Ag3Al [P-6m2]
functional: BLYP
remark: doubtful: it includes the strain energy of another functional's geometry
heat of formation: 0.01 eV/atom